DFT results

* Si(100) with an AgGaTe<sub>2</sub>(101) overlayer, coincidence cell 2: r²SCAN+rVV10 with HSE06 band edges valence band discontinuity ΔE<sub>v</sub> (positive if higher in AgGaTe<sub>2</sub>) -0.149 eV, conduction band discontinuity ΔE<sub>c</sub> (positive if higher in AgGaTe<sub>2</sub>) -0.206 eV
* Si<sub>2</sub>N<sub>2</sub>O(110) with a HfO<sub>2</sub>(010) (Pbca) overlayer: r²SCAN+rVV10 with HSE06 band edges valence band discontinuity ΔE<sub>v</sub> (positive if higher in HfO<sub>2</sub>) -0.879 eV, conduction band discontinuity ΔE<sub>c</sub> (positive if higher in HfO<sub>2</sub>) -1.52 eV